DFT results

La4Pd4Zn3Sn (No. 6) by r²SCAN+SOC (remark: doubtful: it includes the strain energy of another functional's geometry) => energy of mixing ΔE_mix (reference states: LaPdZn and LaPdSn, both in space group Pnma) 5.780 meV/atom
La4Pd4ZnSn3 (No. 6) by r²SCAN+SOC (remark: doubtful: it includes the strain energy of another functional's geometry) => energy of mixing ΔE_mix (reference states: LaPdZn and LaPdSn, both in space group Pnma) 9.292 meV/atom